First-principles data

| Crystal | System | Functional | Remark | Result |
|---|---|---|---|---|
| clean TiN(100) | one impact of a neutral 50 eV Ar atom, incident along the normal, on a line that passes 0.63 Å from N at the top and 1.49 Å from Ti 0.2 Å below the top, slab at 0 K | r2SCAN molecular dynamics | not checked against measurements; one trajectory, not a mean | final number of broken substrate bonds 0.00 |
| monolayer MoS2 | one impact of a neutral 75 eV Ar atom, incident along the normal, aimed at a point 0.1 Å from the highest atom, which is S, on a line that passes 0.10 Å from S at the top and 1.73 Å from Mo 1.6 Å below the top, slab at 0 K | r2SCAN molecular dynamics | not checked against measurements; a longer run might end differently; one trajectory, not a mean | number of unrestored bonds in the slab between the remaining atoms, after relaxing 0.00; post-relaxation number of new bonds between the remaining slab atoms 0.00 |
| Br-passivated 2×1 Si(100) surface with each dimer atom capped by a single Br | one impact of a neutral 50 eV Ar atom, incident at 30° from the normal, on a line that passes 1.79 Å from Br 2.1 Å above the top and 1.40 Å from Si at the top, slab at 0 K | r2SCAN molecular dynamics | not checked against measurements; one trajectory, not a mean | number of unrestored bonds in the slab between the remaining atoms, after relaxing 0.00 |
| amorphous Al2O3 with fluorine, reconstructed | one impact of a neutral 35 eV Ar atom, incident along the normal, on a line that passes 1.32 Å from F 0.7 Å above the top and 1.45 Å from Al 0.5 Å below the top, slab at 0 K | r2SCAN molecular dynamics | not checked against measurements; one trajectory, not a mean; a learned potential made the glass | number of unrestored bonds in the slab between the remaining atoms, after relaxing 3; post-relaxation number of new bonds between the remaining slab atoms 4 |
| bare α-quartz SiO2(0001), closed by siloxane bridges | one impact of a neutral 25 eV Kr atom, incident along the normal, aimed at a point 0.1 Å from the highest Si atom, on a line that passes 1.57 Å from O at the top and 1.51 Å from O 0.1 Å below the top, slab at 0 K | r2SCAN molecular dynamics | not checked against measurements; one trajectory, not a mean | final number of broken substrate bonds 0.00 |
| reconstructed β-Si3N4(0001) surface, free of adsorbates | one impact of a neutral 25 eV He atom, incident along the normal, on a line that passes 1.78 Å from N 0.8 Å below the top and 0.46 Å from Si 1.9 Å below the top, slab at 0 K | r2SCAN molecular dynamics | not checked against measurements; the pseudopotentials make the closest collision's repulsion too low; one trajectory, not a mean | final number of broken substrate bonds 0.00 |
| Mo(110)-(2×1)-O, 0.5 ML O in threefold hollow sites | one impact of a neutral 15 eV Ar atom, incident along the normal, on a line that passes 0.97 Å from Mo 0.1 Å below the top and 1.70 Å from Mo at the top, slab at 0 K | r2SCAN molecular dynamics | not checked against measurements; one trajectory, not a mean | final number of broken substrate bonds 0.00 |
| bare (100) face of Cu | one impact of a neutral 25 eV Ar atom, incident along the normal, on a line that passes 0.95 Å from Cu at the top and 1.75 Å from Cu at the top, slab at 0 K | RPBE molecular dynamics | not checked against measurements; one trajectory, not a mean | final number of broken substrate bonds 0.00 |